First-principles data

## Ag1 Au2 Y1 [No. 139]
BEEF-vdW results
electronic density of states near the Fermi level (within about 0.2 eV): 0.508 states/eV per atom
mean magnitude of the group velocity on the Fermi surface: 7.047 10⁵ m/s

## scandium monotelluride (ScTe) [No. 194]
r²SCAN results
electronic density of states near the Fermi level (within about 0.2 eV): 0.596 states/eV per atom